AM05 gives BiVAs2Br2 [Pmm2] a total magnetic moment per atom of 0.00 μB per atom. LDA (VWN) gives AgCrTe2 [R3m] (under biaxial strain of +1% in the (0001) plane) a total magnetic moment per atom of 0.75 μB per atom. PBE+U predicts that V2Cr2O5F7 [C2] has a total magnetic moment per atom of 0.31 μB per atom. DFT-PBEsol predicts that Sr2ZrRuO6 [Amm2] (at 2 GPa) (remark: doubtful) has a total magnetic moment per atom of 0.08 μB per atom.